First-principles data

Formula & Space group & Case & Method & Result \\
\hline
Bi2MnFeO6 & R3 & +2% biaxial strain in the (0001) plane & LDA & density of states within about 0.2 eV of the Fermi energy 0.416 states/eV per atom; DOS spin polarization near E$_F$ -97.22 %; maximum site-projected spin moment 3.497 Bohr magnetons \\
orthorhombic NiCu$_4$La & Cmmm & - & LDA (VWN) & density of states within about 0.2 eV of the Fermi energy 0.533 states/eV per atom \\
TaNbTi2Si4 & Pmmm & at 2.5 GPa & vdW-DF-cx & density of states within about 0.2 eV of the Fermi energy 0.533 states/eV per atom \\
rhombohedral Hf$_2$Ti$_2$ZrN$_5$ & R3m & - & AM05 & density of states within about 0.2 eV of the Fermi energy 0.347 states/eV per atom \\
rhombohedral RuSnAs$_2$ & R3m & - & PBE & density of states within about 0.2 eV of the Fermi energy 0.649 states/eV per atom; mean Fermi velocity ⟨v$_F$⟩ 4.488 10⁵ m/s \\
MoSnSe$_4$ & - & two-dimensional structure & LDA & density of states within about 0.2 eV of the Fermi energy 0.323 states/eV per atom \\
hexagonal AuNi & P$\bar{6}$m2 & - & PBE & density of states within about 0.2 eV of the Fermi energy 1.436 states/eV per atom; mean Fermi velocity ⟨v$_F$⟩ 2.453 10⁵ m/s; DOS spin polarization near E$_F$ -67.66 %; maximum site-projected spin moment 0.435 Bohr magnetons \\
tetragonal Ni$_2$LaBaO$_6$ & P4/mmm & - & r2SCAN & density of states within about 0.2 eV of the Fermi energy 0.347 states/eV per atom \\